DFT results

Compound; Symmetry; measured; Theory; Result
cubic Co4AlSi6P; P-43m, #215; -; r2SCAN meta-GGA; "density 5.04 g/cm³; energy above competing phases 98 meV/atom; cohesive energy 4.88 eV/atom; states at Fermi level 0.32 per eV per atom"
orthorhombic CsGa3Sb4; C222, #21; -; r²SCAN+rVV10; "density 5.30 g/cm³; energy above competing phases 35 meV/atom; cohesive energy 2.92 eV/atom"
bixbyite-type Fe2O3; -; Fe2O3 (hexagonal, R-3c): density 5.24 g/cm³; r²SCAN+U; "density 5.07 g/cm³; energy above competing phases 39 meV/atom"
tetragonal MnFeCoSi; P42/mmc, #131; -; r2SCAN meta-GGA; "density 7.62 g/cm³; energy above competing phases 74 meV/atom; cohesive energy 4.63 eV/atom; states at Fermi level 0.33 per eV per atom"
trigonal Th2SiH2S; P-3m1, #164; -; r2SCAN meta-GGA; "density 8.13 g/cm³; energy above competing phases -36 meV/atom; cohesive energy 5.18 eV/atom"
tetragonal MgNi2O4; P4122, #91; -; r²SCAN+U; "density 4.92 g/cm³; energy above competing phases 40 meV/atom"
trigonal Fe2Co; P-3m1, #164; -; r2SCAN meta-GGA; "density 8.27 g/cm³; energy above competing phases 6 meV/atom; cohesive energy 4.84 eV/atom; states at Fermi level 0.39 per eV per atom"
Ru3IrSb9Te3; R3; -; r2SCAN meta-GGA; "density 8.07 g/cm³; energy above competing phases 3 meV/atom; cohesive energy 3.82 eV/atom"
rhombohedral Mg4MnO5; R-3m, #166; -; r²SCAN+U; "density 4.00 g/cm³; energy above competing phases 10 meV/atom"
rhombohedral Ba3AuSn22; R3m, #160; -; r2SCAN meta-GGA; "density 5.83 g/cm³; cohesive energy 3.31 eV/atom; states at Fermi level 0.392 per eV per atom"
monoclinic RbDyP2O7; P21/c, #14; -; r2SCAN meta-GGA; "density 3.94 g/cm³; energy above competing phases 6 meV/atom"
alpha-LiAlO2; R-3m, #166; density 3.41 g/cm³ (α); r2SCAN meta-GGA; "density 3.43 g/cm³; energy above competing phases -86 meV/atom; cohesive energy 5.68 eV/atom"
orthorhombic GaO(OH); Pmn21, #31; GaO(OH) (phase not stated): density 5.23 g/cm³ (orthorhombic); r2SCAN meta-GGA; "density 3.84 g/cm³; energy above competing phases 148 meV/atom; cohesive energy 4.26 eV/atom"
AlF3; Fd-3m; AlF3 (R-3c): density 3.07 g/cm³ (288 to 298 K), cohesive energy 2067.5 kJ/mol (298 K, enthalpy of atomisation at 298.15 K); r2SCAN meta-GGA; "density 2.49 g/cm³; energy above competing phases 20 meV/atom; cohesive energy 5.41 eV/atom"
tetragonal AgHg2InS4; I-42m, #121; -; r²SCAN+rVV10; "density 6.27 g/cm³; energy above competing phases 23 meV/atom; cohesive energy 2.83 eV/atom"
trigonal Dy2Ge6Se9; P-31m, #162; -; r²SCAN+rVV10; density 5.95 g/cm³